Calculated properties

ZnGa2GeN4 [#31] / GGA-PBE / net spin moment 0.00 μB/atom
LiTaWO6 [#146] / r²SCAN / net spin moment 0.00 μB/atom
LiAc2OsO6 [#14] / r²SCAN / net spin moment 0.00 μB/atom
MoFeB2 [Pnma] / r²SCAN / net spin moment 0.00 μB/atom
FrCuF3 [#20] / r²SCAN / net spin moment 0.00 μB/atom
Ta3Co [#140] / GGA-PBE / net spin moment 0.00 μB/atom
CsSrBr3 [#127] / r2SCAN+rVV10 / net spin moment 0.00 μB/atom
PBrCl4 [#215] / rev-vdW-DF2 / net spin moment 0.00 μB/atom
K3Rh8As4Te4 [#139] / r2SCAN+rVV10 / net spin moment 0.00 μB/atom
AuIn2 [#194] / r²SCAN / net spin moment 0.00 μB/atom
Cs7Fe3O8 [#1] / r2SCAN+rVV10 / net spin moment 0.28 μB/atom
CsSmS2 [#194] / r2SCAN+rVV10 (remark: 4f moments left out) / net spin moment 0.00 μB/atom
CaCu3O4 [#65] / r2SCAN+rVV10 / net spin moment 0.00 μB/atom
Eu2CrTaO6 [Fm-3m] / HSE06 / net spin moment 1.10 μB/atom
Cs2K2RhO4 [#12] / r²SCAN / net spin moment 0.00 μB/atom
Rb3BiF6 [#163] / r²SCAN / net spin moment 0.00 μB/atom
Tl2TaF6 [#216] / r²SCAN / net spin moment 0.11 μB/atom
(H2OCl)(SO3Cl) [#8] / r2SCAN+D4 / net spin moment 0.00 μB/atom
Tl2WO4 [#164] / GGA-PBE / net spin moment 0.00 μB/atom
ordered Sn0.25Ge0.5Si0.25 [#122] / r²SCAN / net spin moment 0.00 μB/atom
Na2TcF6 [#136] / r²SCAN / net spin moment 0.33 μB/atom
ZnInGaO4 [#160] / r2SCAN+rVV10 / net spin moment 0.00 μB/atom
BeCrMoO7 [#1] / r²SCAN / net spin moment 0.00 μB/atom
Ca2Ni3O8 [#12] / r2SCAN+U / net spin moment 0.00 μB/atom
CoI2 [#166] / r2SCAN+rVV10 / net spin moment 0.00 μB/atom
YCrO3 [#62] / PBE+U / net spin moment 0.00 μB/atom
CaMnC [#129] / r²SCAN / net spin moment 0.00 μB/atom
PaPt2AlSi [#129] / r²SCAN / net spin moment 0.00 μB/atom
LiCu2AsSe4 [#82] / r2SCAN+rVV10 / net spin moment 0.00 μB/atom
Li4CoFe3O8 [#12] / r2SCAN+U / net spin moment 1.19 μB/atom
NaBaMnRuO6 [F-43m] / r²SCAN / net spin moment 0.01 μB/atom
Ti2Cd [#139] / GGA-PBE / net spin moment 0.00 μB/atom